First-principles data

According to phonons alone in r²SCAN, at 300 K, TiV2Mo6 in P-31m (spin-orbit: if heavy) has a resistivity due to phonon scattering at 300 K, calculated with the r2SCAN functional and any correction for spin-orbit interaction of 8.61 μΩ cm and a r2SCAN electron mean free path at 300 K, including any spin-orbit correction of 9.9 nm.

According to r²SCAN+rVV10, LaSnTe in P4/nmm has a cell volume per atom of 31.4 Å^3/atom.

At the r²SCAN with the gap of HSE06, with independent particles level, TiGeO₄ in Cmmm shows a maximum principal index of refraction at λ = 450 nm of 2.45.

At the r²SCAN+U level, NiTiSi2O7 in P1 (temperature: 300) (remark: without scattering by spins) shows a lattice thermal conductivity along the most conductive direction at 300 K (BTE, r2SCAN+U) of 6.29 W m-1 K-1, an average κL at 300 K without isotope scattering (r2SCAN+U, phonon BTE) of 5.65 W m-1 K-1, a κph,a (300 K, r2SCAN+U BTE) of 5.45 W m-1 K-1, a b-axis κL at 300 K from the phonon BTE with r2SCAN+U of 5.70 W m-1 K-1 and a phonon thermal conductivity in the c direction at 300 K from the BTE with r2SCAN+U force constants of 5.77 W m-1 K-1.

At the r²SCAN with independent particles and HSE06's gap level, PtGaIrSiS₂ in P2₁ (gap: HSE06, wavelength: 230, thickness: 500) shows a polarization-dependent absorption edge shift of 0.13 eV, an α(230 nm) of 134.67 per μm, a photovoltaic efficiency limit for an absorber thickness of 500 nm of 27.1 % and an independent-particle electronic dielectric constant of 13.46.

According to r²SCAN, Zr2GaN in P63/mmc has a mass per unit volume of 6.86 g/cc, a formation energy ΔEcp relative to the most competing phases of 69 meV per atom, an E_coh per atom of 6.02 eV/atom and a N(EF) of 0.31 per eV per atom.

According to r²SCAN, K₃Ge in P1 (wavelength: 555, thickness: 200) has a minimum plasma energy over polarizations of 1.41 eV, an intermediate-to-maximum principal plasma frequency ratio of 0.69, a width of the transparency window above the lowest plasmon of 0.00 eV, a spectral reflectance at 555 nm of 19 %, a −ε1/ε2 at 555 nm of 0.00 and a lightness index L* of 50.

At the r²SCAN+rVV10 level, LiAlSiS₄ in I4̄ shows an E_form of -1.16 eV/atom.

At the r²SCAN level, Cs₂RbGaOS₂ in P2₁/c shows a modulus of elasticity in shear of 8 GPa and a modulus of elasticity in tension of 21 GPa.

According to Boltzmann equation in PET-MAD, on a structure that the potential relaxed and DFT didn't, CuAu₂TaTeSe₃ in Cm (temperature: 300) has an orientationally averaged κph at T = 300 K from the BTE with MLIP force constants of 0.99 W m-1 K-1, a directionally averaged lattice thermal conductivity κL of the isotopically pure crystal at 300 K from the phonon BTE with an ML potential of 1.00 W m-1 K-1, a mean relative phonon linewidth at 300 K (BTE, machine-learning potential) of 5.07 %, a MLIP-BTE fraction of phonon thermal conductivity arising from intermode tunneling at 300 K of 7.28 %, a fraction of the scattering of heat-carrying phonons arising from four-phonon (4ph) processes at 300 K in a Boltzmann transport calculation with a machine learning interatomic potential (MLIP) of 28.9 % and a MLIP-BTE mean free path Λ50 at 50% thermal conductivity accumulation at 300 K of 62.3 nm.

According to r²SCAN+rVV10, Ta₉As in P4/nmm has a bulk modulus B of 165 GPa.

At the r²SCAN level, BaScO₃ in Pm3̄m shows a bulk modulus B of 127 GPa.

According to DD-RSH-CAM with spin-orbit coupling, AlSnPO₆ in P312 has a calculated band gap of 5.82 eV.

At the Eliashberg theory (on r²SCAN's linear response, with PBEsol's spin-orbit correction) level, LuIrSi₃ in I4mm (spin-orbit: if heavy) shows a superconducting transition temperature from isotropic Eliashberg theory of 0.6 K, a superconducting transition temperature from anisotropic Eliashberg theory in r2SCAN, including any correction for spin-orbit coupling of 0.6 K, a λep of 0.44, a logarithmic average phonon frequency ω_log in r2SCAN, including any spin-orbit correction of 17.1 meV, a Sommerfeld coefficient γ (r2SCAN, SOC-corrected where applicable) of 3.90 mJ/(mol K²) and a clean-limit λL (r2SCAN, SOC-corrected where applicable) of 58 nm.

At the r²SCAN level, Ag₃Au₂In in R32 shows a phonon-limited resistivity at 300 K along the most conductive direction (r2SCAN) of 7.42 μΩ cm, a maximum-to-minimum directional resistivity ratio from the r²SCAN functional of 1.22, a r2SCAN electron-phonon resistivity at 77 K in the Ziman approximation of 1.86 μΩ cm, a temperature coefficient of the phonon-limited resistivity at 300 K in r2SCAN of 0.341 % per K, a r2SCAN Drude scattering time τ at 300 K of 10.4 fs and a r2SCAN plasma frequency of 7.46 eV.

According to r²SCAN, magnesium germanium arsenide in Pna2₁ has an E_form of -0.35 eV/atom.